{"formula": "CoAg2Al5", "sg": "P-3m1", "case": "Ga substituting for Al (next to 3 Ag and 9 Al), 1 in 20", "xc": "DFT (PBE)", "lattice constant a [Å]": 2.881, "lattice constant c [Å]": 17.49, "mean distance from the doped site to its 12 nearest neighbours [Å]": 2.882, "change in volume per atom [%]": 0.235}
{"formula": "SnSe₂ (tin diselenide)", "sg": "I4̄2d", "case": "(110) facet, slab thickness = 22.3 Å", "xc": "PBE+D3(BJ)", "ionization potential [eV]": 6.12}
{"formula": "intermetallic AgIn", "sg": "P3m1", "case": "(112̄0) facet, slab thickness = 4.9 Å", "xc": "PET-MAD-S 1.6 (machine-learned potential)", "surface energy [J/m²]": 0.59}
{"formula": "sodium tin antimonide NaSnSb", "sg": "P6₃mc", "case": "(101̄0) facet, slab thickness = 3.7 Å", "xc": "HSE06 hybrid DFT", "electron affinity [eV]": 3.86}
{"formula": "C15 HfW₂", "case": "scandium on the hafnium site (Sc_{Hf}), substituted fraction x = 1/8", "xc": "DFT-LDA", "density of states within about 0.4 eV of the Fermi level [states/eV per atom]": 0.517}
{"formula": "powellite (calcium molybdate)", "case": "(001) facet, slab thickness = 8.7 Å", "xc": "PET-OMat-S (machine-learned potential)", "surface energy [J/m²]": 0.38}
{"formula": "BiSbSTe2", "sg": "C2/m", "case": "sheet, 1 layer", "xc": "PBE+D3(BJ)", "mean distance to the nearest neighbour [Å]": 2.950, "height between the outermost atoms [Å]": 7.005, "lattice constant a [Å]": 4.173, "lattice constant b [Å]": 7.245}
{"formula": "Zn₂SeS", "sg": "P4̄m2", "case": "neutral sulfur antisite on the selenium site (S_{Se}), supercell of 32 atoms", "xc": "DFT (PBE)", "calculated widest gap near the Fermi level [eV]": 1.497, "calculated gap between filled and empty levels [eV]": 1.497}
{"formula": "intermetallic ThBi₂", "sg": "P4/nmm", "case": "(100) facet, slab thickness = 11.3 Å", "xc": "DFT (PBEsol)", "density of states within about 0.2 eV of the Fermi level [states/eV per atom]": 0.572}
{"formula": "ReSTe", "sg": "P6₃mc", "case": "free-standing 2D crystal, 2-layer", "xc": "PBE+D3(BJ)", "remark": "doubtful", "work function [eV]": 3.79}
{"formula": "silver scandium sulfide AgScS₂", "sg": "R3m", "case": "(112̄0) facet, slab thickness = 3.8 Å", "xc": "MACE-MPA-0 (machine-learned potential)", "surface energy [J/m²]": 0.33}
{"formula": "Ga₂AsSb", "sg": "R3m", "case": "tellurium on the antimony site (Te_{Sb}) (site 2 of 2), substituted fraction x = 1/8", "xc": "r2SCAN meta-GGA", "substitution energy [eV]": 0.37}
{"formula": "TiNbGeSi₃", "sg": "C2", "case": "(100) facet, slab thickness = 6.3 Å", "xc": "DFT (PBEsol)", "work function [eV]": 4.36}
{"formula": "ZrTiO4", "sg": "Pmn21", "xc": "r2SCAN meta-GGA", "volume [Å³ per atom]": 18.9}
{"formula": "NaSbSeTe", "sg": "R3m", "case": "(112̄0) facet, slab thickness = 8.4 Å", "xc": "DFT (PBEsol)", "surface energy [J/m²]": 0.33}
{"formula": "intermetallic HfCo₄Al₈", "sg": "C2/m", "case": "neutral cobalt antisite on the aluminum site (Co_{Al}) (next to 6 Al and 4 Co), 26-atom cell, μ_i = μ_i(pure element)", "xc": "SevenNet-0 (machine-learned potential)", "defect formation energy [eV]": 0.43}